First-principles data

According to HSE06@PBE, Cs2CaZnBr6 (space group Fm-3m) has a calculated bandgap of 3.66 eV.
At the PBE0@PBE level, pyrite-type GeO2 (at p = 12 GPa) shows a calculated bandgap of 4.12 eV. Experiment gives GeO2 (amorphous) at ambient pressure an optical gap of 5.6 eV (absorption edge, fused glass).
According to HSE03, MgPbZnS3 (space group P3m1) has a calculated bandgap of 1.17 eV.
According to HSE06@PBE, NaCa2Ta3O10 (space group P4/mmm) has a calculated bandgap of 4.05 eV.